Simulation summary

Crystal; Space group; observed; Method; E_f [eV atom⁻¹]
CdIn2SeS3; Imm2; -; DFT-r2SCAN; -0.78
KScTi2O6; Pmc2_1; -; DFT-r2SCAN; -3.21
U3O7(OH)4; P1; -; r²SCAN+rVV10; -2.46
Nd2ZnGa; P4/mmm; -; DFT-r2SCAN; -0.48
Ba3NF3; Pm-3m; -; DFT-HSE06; -2.64
AgSeS3; C2; -; DFT-PBE; 0.04
Be2AlSbO6; C2; -; DFT-r2SCAN; -2.46
MgTeO4; P2_1/c; -; DFT-r2SCAN; -1.77
Ti2RePd; Fm-3m; -; DFT-PBE; -0.47
LiHS; Cmc2_1; LiHS (phase not stated): formation enthalpy -60.1 kcal/mol (298 K); DFT-r2SCAN; -0.80
PdBr2Cl; Immm; -; r²SCAN+rVV10; -0.43
PtICl; Pc; -; r²SCAN+rVV10; -0.33
Eu2TeCl2; P-3m1; -; r²SCAN+rVV10; -2.46
U2Ga2Te; R-3m; -; DFT-PBE; -0.25
ordered Mg0.5Zn0.5Pt; P4/mmm; -; DFT-r2SCAN; -0.78
EuSiSe3; P-1; -; r²SCAN+rVV10; -1.20
Ba2Sc2O5; I4122; -; DFT-r2SCAN; -3.38
Tl5Cu3Br9; Cm; -; r²SCAN+rVV10; -0.69
RbMgP; P4/nmm; -; r²SCAN+rVV10; -0.80
BaFeO3; C2/c; -; r²SCAN+U; -2.13
Be5CN2; P6_3mc; -; DFT-r2SCAN; -0.79
NaSmS2; R-3m; -; vdW-DF-cx; -1.90
Cs2Pb2O3; I213; -; DFT-PBE; -1.22
Te2O2F8; P-1; -; r²SCAN+D4; -1.91